At the mBEEF level, Sb₄V₅ [I4/m] shows a computed bandgap energy of 0.0 eV.